{"compound": "amorphous Ni50W24Ta14B12", "method": "DFT (r2SCAN)", "remark": "a learned potential made the glass; this method failed its lab check", "κ_tot(300 K) [W/mK]": 5.26, "electron thermal conductivity at room temperature [W/mK]": 4.71, "κph at room temperature [W/mK]": 0.55}
{"compound": "a-Al0.93Ta0.07O1.57", "method": "r2SCAN with HSE06's shift", "remark": "a learned potential made the glass", "theoretical optical band gap (Tauc) [eV]": 5.394, "real part of the refractive index at 633 nm": 1.711}
{"compound": "Zr0.62Ti0.38 amorphous alloy", "method": "DFT (r2SCAN)", "remark": "a learned potential made the glass; some cells are partly ordered; this method failed its lab check", "total thermal conductivity (T = 600 K) [W/mK]": 10.2}
{"compound": "a-Si0.94P0.06O2.03", "method": "r2SCAN+rVV10", "remark": "a learned potential made the glass", "minimum thermal conductivity at room temperature (Cahill-Pohl model) [W/mK]": 1.0, "high-temperature amorphous limit of thermal conductivity (Cahill–Pohl) [W/mK]": 1.2, "longitudinal wave velocity [km/s]": 5.80, "transverse speed of sound [km/s]": 3.40}
{"compound": "amorphous Sb22As18Se60", "method": "r2SCAN+rVV10", "remark": "a learned potential made the glass", "constant-volume specific heat (harmonic approximation, 100 K) [J/g·K]": 0.211, "constant-volume specific heat (harmonic approximation, 150 K) [J/g·K]": 0.245, "constant-volume specific heat (harmonic approximation, 200 K) [J/g·K]": 0.261, "constant-volume specific heat (harmonic approximation, 250 K) [J/g·K]": 0.269, "constant-volume specific heat (harmonic approximation, 300 K) [J/g·K]": 0.273, "constant-volume specific heat (harmonic approximation, 400 K) [J/g·K]": 0.278}
{"compound": "amorphous Fe85B15", "method": "DFT (r2SCAN)", "remark": "a learned potential made the glass", "constant-volume specific heat (harmonic approximation, 500 K) [J/g·K]": 0.484, "constant-volume specific heat (harmonic approximation, 600 K) [J/g·K]": 0.492}
{"compound": "a-O-Zr (33.3 at.% Zr, balance O)", "system": "substitutional Ba impurity at the Zr site (Ba_Zr), averaged over sites", "method": "hybrid DFT (HSE06)", "remark": "this method failed its lab check; a learned potential made the glass", "acceptor ionization energy (−/0) [eV]": 2.13, "(−/0) level's depth below the conduction band minimum [eV]": 3.08, "(2−/−) level relative to the valence band maximum [eV]": 1.42, "(2−/−) level's depth below the conduction band minimum [eV]": 3.79, "(2−/0) level relative to the valence band maximum [eV]": 1.78, "(2−/0) level's depth below the conduction band minimum [eV]": 3.43}
{"compound": "a-Te0.5Ge0.26Se0.24", "method": "r2SCAN+rVV10", "remark": "a learned potential made the glass", "constant-volume specific heat (harmonic approximation, 100 K) [J/g·K]": 0.185, "constant-volume specific heat (harmonic approximation, 150 K) [J/g·K]": 0.213, "constant-volume specific heat (harmonic approximation, 200 K) [J/g·K]": 0.225, "constant-volume specific heat (harmonic approximation, 250 K) [J/g·K]": 0.232, "constant-volume specific heat (harmonic approximation, 300 K) [J/g·K]": 0.236, "constant-volume specific heat (harmonic approximation, 400 K) [J/g·K]": 0.240}
{"compound": "a-O-La (40 at.% La, balance O)", "system": "C in an interstitial position (C_i), averaged over sites", "method": "DFT (r2SCAN)", "remark": "the same calculation in HSE06 failed its lab check; a learned potential made the glass", "(3−/2−) level relative to the valence band maximum [eV]": 2.75, "(4−/3−) level relative to the valence band maximum [eV]": 2.95, "(2+/4+) level relative to the valence band maximum [eV]": 2.16, "(0/2+) level relative to the valence band maximum [eV]": 2.81, "(−/+) level relative to the valence band maximum [eV]": 2.63, "(2−/0) level relative to the valence band maximum [eV]": 2.60}
{"compound": "a-Si-C-N-B (22 at.% C, 21 at.% N and 9 at.% B, balance Si, mass density 2.613 g cm⁻³)", "method": "DFT (r2SCAN)", "remark": "a learned potential made the glass", "total dielectric constant (electronic + ionic)": 12.433}
{"compound": "a-Sn0.71Hf0.29Ox", "method": "r2SCAN+rVV10", "remark": "a learned potential made the glass", "ion-clamped dielectric constant": 4.24, "static dielectric constant (electronic + ionic)": 16.3}
{"compound": "a-Bi0.68Pb0.32O1.34", "method": "r2SCAN+rVV10", "remark": "a learned potential made the glass; the cells have voids", "constant-volume specific heat (harmonic approximation, 100 K) [J/g·K]": 0.129, "constant-volume specific heat (harmonic approximation, 150 K) [J/g·K]": 0.165, "constant-volume specific heat (harmonic approximation, 200 K) [J/g·K]": 0.190, "constant-volume specific heat (harmonic approximation, 250 K) [J/g·K]": 0.207, "constant-volume specific heat (harmonic approximation, 300 K) [J/g·K]": 0.218, "constant-volume specific heat (harmonic approximation, 400 K) [J/g·K]": 0.232}
{"compound": "a-O-Zr-Si (16.7 at.% Zr and 16.7 at.% Si, balance O)", "system": "N in an interstitial position (N_i), site mean, εF = ε_VBM, chemical potential taken from the total energy of the N2 molecule", "method": "DFT (r2SCAN)", "remark": "the same calculation in HSE06 failed its lab check; a learned potential made the glass", "formation energy of the +1 charge state [eV]": 1.83, "formation energy of the 0 charge state [eV]": 3.46, "formation energy of the -1 charge state [eV]": 5.49, "formation energy of the -2 charge state [eV]": 8.51, "formation energy of the -3 charge state [eV]": 10.91}
{"compound": "a-Ta0.54Si0.25Zr0.21O2.27", "method": "r2SCAN+rVV10", "remark": "a learned potential made the glass; this method failed its lab check; its conductivities tend to be low", "κAF(100 K) [W/mK]": 0.352, "κAF(150 K) [W/mK]": 0.472, "κAF(200 K) [W/mK]": 0.559, "κAF(250 K) [W/mK]": 0.623, "κAF(400 K) [W/mK]": 0.738, "κAF(500 K) [W/mK]": 0.778}
{"compound": "amorphous Ge39Sb10Te51", "method": "r2SCAN with HSE06's shift", "remark": "a learned potential made the glass; this method failed a lab check: Tauc gap, between like materials", "theoretical optical band gap (Tauc) [eV]": 0.413}
{"compound": "amorphous silicon oxynitride (SiO0.762N0.825)", "method": "r2SCAN+rVV10", "remark": "a learned potential made the glass; this method failed its lab check; its conductivities tend to be low", "κAF(100 K) [W/mK]": 0.465, "κAF(150 K) [W/mK]": 0.724, "κAF(200 K) [W/mK]": 0.919, "κAF(250 K) [W/mK]": 1.07, "κAF(400 K) [W/mK]": 1.34, "κAF(500 K) [W/mK]": 1.43}